DFT results

compound, symmetry, case, method, remark, result
single Mg adatom on β-Si3N4(10-10) with 4.5 NH2 and 4.5 NH per nm², -, unreacted with the surface, rev-vdW-DF2, the same calculation in r2SCAN+rVV10 missed its lab check, "atomic binding energy to the surface, referenced to the atom in vacuum (positive if bound) 0.27 eV"
zircon-type ZrSiO₄, -, Ti interstitial defect (Tiᵢ), r2SCAN with HSE06 band edges, a lower state may be missing; less sure for a partly filled d or f shell; an unsure finite-size correction; the host's gap may be too narrow, (+4/+3) CTL above the VBM 2.15 eV; (+4/+3) CTL below the CBM 4.30 eV; (+3/+2) CTL above the VBM 3.27 eV; (+3/+2) CTL below the CBM 3.18 eV
amorphous SiO₂ surface at a coverage of 4.1 F atoms per nm², -, "Cl atom (bonded to Al; one of 3 alike) of intact adsorbed AlCl3, coverage 0.69 per nm²", r2SCAN ΔSCF on r2SCAN+rVV10 geometries, "its lab check passed, but had no case like this; one small patch, and a learned potential made the glass; the surface is metastable, as it has a lower form", "Cl 2p3/2 binding energy (referenced to the vacuum level of the adsorbate-free surface, calibrated to one measured line) 204.77 eV"
"organosilicate glass (SiCOH) in porous form (methyl:Si = 2:3, cell formula Si₂₇C₁₈O₄₅H₅₄)", -, "reaction Si-CH3 + H2S → Si-SH + CH4 of one molecule with one Si-CH3 bond, at one 1.84 Å bond picked for a low product, with the attacked Si bonded to 3 O and 1 C, and the leaving C to 3 H and 1 Si at angles of 109°, 111° and 113° to the bond, at the transition state", r2SCAN+rVV10, the glass is a bond-switching model, imaginary frequency (rest of the glass fixed) 877 cm^-1; Si···C separation of the attacked centre and the leaving atom 2.24 Å; distance of the molecule's sulfur atom from the attacked silicon atom 2.65 Å; distance of the transferred hydrogen atom from the molecule's sulfur atom 1.80 Å; C(leaving)–H(transferred) distance 1.28 Å
"amorphous mixed oxide of indium, gallium and zinc in the atomic proportions 1:3:2", -, "O atom (neighbours Zn at 1.94 Å (which has 4 O), Zn at 2.01 Å (4 O), Zn at 2.06 Å (4 O), In at 2.17 Å (6 O)), defect-free, quenched sample 8", LAK ΔSCF on r2SCAN geometries, not checked against measurements; a learned potential made the glass, ΔBE(O 1s) relative to the O mean in the defect-free film -0.45 eV
gallium antimonide, No. 216, "Sb PKA, bonded to 4 Ga, 144-atom cell at 0 K, kicked along [0.75 0.4 1], 54° from pointing at a bonded neighbour, on a line that passes 1.4 Å from the Sb atom 4.1 Å ahead", r2SCAN molecular dynamics, not checked against measurements, minimum recoil energy to leave any persistent lattice defect 12.5 eV; threshold displacement energy for Frenkel pair formation (not necessarily involving the struck atom) 13.7 eV
monoclinic zirconium dioxide, No. 14, "Si–Ta complex (Si_Zr–Ta_Zr), charge 0, spin 1/2, about C1 symmetry, nucleus: O with 3 Zr at 2.07 to 2.17 Å, 2.8 Å from the atom with the most spin", HSE06, this charge is never the stable one, p-orbital spin population in the atom's PAW sphere 0.011 electrons
molybdenum phosphide, No. 187, "cleavage along the (112̄0) plane, WC-type structure, cut between atomic planes 1.62 Å apart, with Mo and P outermost on both sides", RPBE on rescaled r2SCAN geometries, not checked against measurements; may be of another magnetic state, unrelaxed cleavage energy (total for both faces) 4.90 J/m²; maximum traction under rigid separation (estimated at the r2SCAN peak-traction opening) 36.7 GPa
amorphous indium-zinc oxide (2:1 In:Zn), -, "In atom (bonded to 6 O at 2.09 to 2.36 Å), defect-free, quenched sample 8", r2SCAN with semicore states, "such values missed their lab check, which had only other elements; a learned potential made the glass", QCC C_Q for In-115 -134 MHz
"amorphous mixed oxide of indium, gallium and zinc in the atomic proportions 4:1:1", -, "O atom (bonded to 3 In and 1 Zn at 1.93 to 2.29 Å), defect-free, quenched sample 6", LAK on r2SCAN geometries, such values missed their lab check; a learned potential made the glass, ¹⁷O C_Q -2.02 MHz
reaction Ni(dmap)2* → Ni(CH3N(CH3)CHCH(CH3)O)(dmap)* + H* on Ni/Si-terminated NiSi(111) precovered with 3.9 I per nm², -, "1.54 nm² cell, dmap: 1-dimethylamino-2-propoxide", r2SCAN+rVV10//rev-vdW-DF2, "the same calculation in rev-vdW-DF2 missed its lab check on clean surfaces' barriers; the barrier may be far too high, as the path may not begin at the reactant's lowest pose; the layer rearranges into a higher form than its reference, and a lower one may exist", forward activation barrier from the adsorbed reactant 2.43 eV
Al(CH₃CH(CH₂)CH₃)Cl bound to the Al termination of Ni₂Al₃(101̄1), -, -, optB88-vdW//rev-vdW-DF2, the same calculation in rev-vdW-DF2 missed its lab check, "formation energy relative to Al(s), CH₄(g), HCl(g) and H₂(g) -0.13 eV"
Nb(CH₃)₃Cl₂* → Nb(CH₂)(CH₃)₂Cl₂* + H* on Si-terminated NbSi₂(101̄2) with 9.8 H nm⁻² preadsorbed, -, 1.53 nm² cell, r2SCAN+rVV10//rev-vdW-DF2, "the same calculation in rev-vdW-DF2 missed its lab check on clean surfaces' barriers; the surface itself rearranges; the layer rearranges into a higher form than its reference, and a lower one may exist", "saddle-point energy with respect to the gaseous reactant -0.26 eV; change in transition-state energy from the clean surface, with both energies relative to the gas 0.90 eV"
amorphous Ga-Zn oxide (Ga:Zn = 5:1), -, "O atom (neighbours Ga at 1.80 Å (which has 4 O), Ga at 1.83 Å (5 O), Zn at 2.07 Å (4 O)), defect-free, quenched sample 4, 1 eV broadening, energy scale calibrated to ZnO's measured peak", LAK with a full core hole on r2SCAN geometries, not checked against measurements; a learned potential made the glass, peak absorption cross section at the oxygen K edge (1st peak out of 3) 0.98 Mb; O K-edge XAS intensity at the top of peak 2 of 3 (as a cross section) 0.77 Mb; O K-edge absorption cross section at the 3rd of 3 peaks 0.42 Mb
hydroxylated (1̄11) surface of monoclinic HfO₂ with 2.3 terminal and 2.3 bridging OH groups per nm², -, "surface O atom (bonded to H and Hf, and to Si of the adsorbate; 0.2 Å above the adsorbate-free surface's top heavy atom) beside intact adsorbed SiH2, coverage 0.76 per nm²", HSE06 ΔSCF on r2SCAN+rVV10 geometries, "its lab check passed, but had no case like this", "O 1s binding energy (referenced to the vacuum level of the adsorbate-free surface, calibrated to one measured line) 537.78 eV; EB(O 1s) − EB(substrate O 1s) 2.59 eV"
WSi2, I4/mmm, "free-standing 1.14 nm thick (110) film, 5 atomic layers, with 5.6 F atoms/nm² adsorbed in an ordered layer on the top face, 300 K, current along [1-10]", PBEsol + non-self-consistent spin-orbit coupling on rescaled r2SCAN geometries, not checked against measurements; functionals differ widely on its moments, "width-normalised Sharvin conductance GSh/W 5.45 G₀/nm; ballistic conductance per unit cross-sectional area 0.372 ×10¹⁵ S/m²; ballistic conductance per area normalized to the bulk value 2.82; conductivity ratio σ/σ_bulk assuming equal, constant relaxation times 1.35; ballistic conductance normalised by that of the bare film for the same transport direction 0.871"
"on Mo(110), the step Mo(cyclo-C(CHCH₃)CHCHCHCH)(a) → Mo(a) + cyclo-C(CHCH₃)CHCHCHCH(a)", -, -, harmonic transition-state theory on r2SCAN+rVV10//rev-vdW-DF2, "the same calculation in rev-vdW-DF2 missed its lab check on barriers; an adsorbate's ring lies on the surface, and has nearly left its metal", log10 of the forward rate constant in s⁻¹ at 200 °C 10.6; log10 of the forward rate constant in s⁻¹ at 300 °C 11.0; log10 of the forward rate constant in s⁻¹ at 400 °C 11.4
amorphous In-Ga-Zn oxide (In:Ga:Zn = 5:1:6), -, "Zn atom (with a share of the trapped electrons; neighbours O at 1.90, 1.94 and 2.04 Å; nearest metal In at 2.53 Å; 2.26 Å from the defect) at interstitial H (charge -1; as a hydroxyl; nearest metals Zn at 2.3 Å, Zn at 2.4 Å, Zn at 2.5 Å, In at 2.5 Å and Zn at 2.8 Å)", r²SCAN, "such values missed their lab check; a learned potential made the glass; it may ionize in a larger cell; metals trap two of the electrons, and in HSE06 such forms are almost never as stable as charge +1", ⁶⁷Zn quadrupole coupling constant (C_Q) 16.5 MHz; electric-field-gradient (EFG) asymmetry η 0.57
osmium, No. 194, "Sb diffusing by the vacancy mechanism, on Os's site, paired with a vacancy of Os", r²SCAN, not checked against measurements, "barrier to migration parallel to the (001) plane 3.51 eV; Em (3D), upper bound 3.66 eV; highest saddle-point energy for solute jumps, relative to the most stable solute–vacancy pair 1.05 eV; solute–vacancy binding energy (positive = attractive) 1.00 eV"
protonolysis reaction Ti(CH₃)Cl₃(g) + HI(g) → Ti(CH₃)Cl₂I(g) + HCl(g), -, -, PBE0-D3(BJ)//ωB97X-D3(BJ), the same calculation in ωB97M-V missed its lab check on activation energies, ΔH‡(298 K) relative to separated reactants on the singlet surface 42.8 kJ mol⁻¹
SnF₄ bulk, I4/mmm, etch reaction SnF4(s) + NMe3(g) → SnF4(NMe3)(g), rev-vdW-DF2//r2SCAN+rVV10, only r2SCAN+rVV10 has a lab check's verdict, energy change of the overall reaction per etched atom 0.04 eV
cobalt, No. 194, "open [11̄00] step on the (0001) surface, unreconstructed, one layer high", LDA on rescaled PBEsol geometries, the same calculation in r2SCAN+rVV10 missed its lab check, "β/βcp, with βcp the energy per length of the close-packed steps (A and B in turn) 1.11; isolated-ledge energy per unit length extrapolated from vicinal surfaces with 2.5–6.1 Å wide terraces 228.4 meV/Å"
a-Ga₂O₃, -, "O atom (bonded to 4 Ga; 3.53 Å from the defect) at an O vacancy holding one H (charge +1; as H on metal; the missing O was bonded to 3 Ga; nearest metals Ga at 1.9 Å, Ga at 2.1 Å, Ga at 2.1 Å, Ga at 3.0 Å and Ga at 3.2 Å)", HSE06 on r2SCAN geometries, "such values missed their lab check; a learned potential made the glass; the sign means little, as η is near 1", ¹⁷O C_Q 2.32 MHz
4H-silicon carbide, -, "Ga–Mg complex (Ga_Si–Mg_Si), 4H polytype, charge 0, Cs symmetry, local vibrational mode: the highest of 3, mostly of atoms other than the defect's Mg, in a phonon gap", r²SCAN, -, fractional contribution to the mode kinetic energy from a C neighbour 2.10 Å away from the Mg of the defect 0.59; squared amplitude of the normalized mass-weighted eigenvector on a Si atom close to the defect 0.07; KE(defect Mg)/KE(mode) 0.05; fractional contribution to the mode kinetic energy from a C neighbour 2.12 Å away from the Mg of the defect 0.02
gas-phase dissociation Cu(nacnac)(OH2)⁺ → Cu(nacnac)⁺ + H2O, -, "nacnac: N,N'-dimethyl-2,4-pentanediiminato", ωB97M-V//ωB97X-D3(BJ), not checked against measurements; a structure keeps a stray imaginary mode, 0 K dissociation energy 0.91 eV
clean W(110), -, "band of the skeletal bend at N bonded to two C and two W (mixed with the skeletal bend at W bonded to N and 10 W; the 3rd highest in wavenumber of 3 such; one mode per cell) at the reacting site after the step SiMe3(NMe2) → SiMe3* + NMe2*, 1.1 nm² cell", r2SCAN+rVV10, not checked against measurements; the product may have lower forms, surface-normal component of the infrared intensity per cell 0.0 km/mol
clean (101̄0)-oriented AlN surface, -, "C atom (in C8H24N4Ta; bonded to 3 H and N; C-N 1.46 Å; one of 2 alike) of reacted Ta(NMe2)5 (split into C8H24N4Ta (on Al and N) and C2H6N (on Al)), coverage 0.59 per nm²", r2SCAN on r2SCAN+rVV10 geometries, other products may be lower, "ground-state partial charge on C from Bader analysis 0.34 e; final-state Bader charge of C, including the core-hole charge -0.77 e; adsorbate's uptake of Bader electrons in response to core ionisation (overstates the charge transfer) 0.25; initial-state ΔBE(C 1s) range across like atoms (max − min) 0.09 eV"
alpha-SnO, P4/nmm, "Y on Sn's site next to Y on Sn's site, charge 0, atom: O with 2 Y at 2.10 to 2.17 Å, 1 Sn at 2.31 Å and 1 O at 2.70 Å, part of the defect", r²SCAN, -, ground-state q_Bader(O) -1.42 e; Bader charge difference Δq of O (defective minus pristine crystal) -0.10 e
"bare tetragonal SrTiO3(001), TiO2-ended", -, "ordered monolayer of the thiol C6H6S (R-SH → RS* + H*, R = phenyl, H* on a surface anion)", BEEF-vdW on rev-vdW-DF2 geometries, "not checked against measurements; a small difference, which magnifies errors; at one density or more, not every molecule is bonded to the surface; at one density or more, protons moved, so the layer isn't quite the equation's product", "ΔE per added molecule (3.30 → 4.95 molecules/nm², ΔE < 0 favorable) -0.6 eV"
"tetragonal ZrO₂ (P42/nmc) doped with carbon on 3.12% of the anion sites, charge-balanced by oxygen vacancies on 3.12% of the O sites", -, "stress-free, Zr32C2O60 cell", HSE06 on r2SCAN+rVV10 geometries, the same calculation in r2SCAN+rVV10 missed its lab check, E − E_Pca2_1 -2.7 meV per formula unit
3C-gallium phosphide, -, "Mo replacing Ga (Mo_Ga), in its lowest form at each charge", DD-r2SCAN, not checked against measurements, "Ω_rel at q = 0 2.4 Å^3; lower bound over defect orientations of the formation energy change per unit tensile biaxial strain in the (001) plane, defect charge 0 -25 meV/%; biaxial strain coefficient of the defect formation energy ((001) plane, tensile positive), highest value over all orientations, charge state 0 3 meV/%; strain sensitivity of the defect formation energy under [110] uniaxial tensile stress, signed minimum over orientations (q = 0) -12 meV/%; rate of change of the formation energy with uniaxial-stress tensile strain along [110], q = 0, highest value over orientations 1 meV/%"
amorphous In-Ga-Zn oxide (In:Ga:Zn = 3:2:1), -, "O atom (bonded to 1 In and 2 Ga; 3.83 Å from the defect) (the lower in coupling of 2 such) at an O vacancy holding one H (charge +1; as H on metal; the missing O was bonded to 1 In, 1 Ga and 1 Zn; nearest metals Ga at 1.8 Å, In at 2.1 Å, Zn at 2.3 Å, Ga at 3.1 Å and In at 3.7 Å)", HSE06 on r2SCAN geometries, such values missed their lab check; a learned potential made the glass, ¹⁷O C_Q 5.36 MHz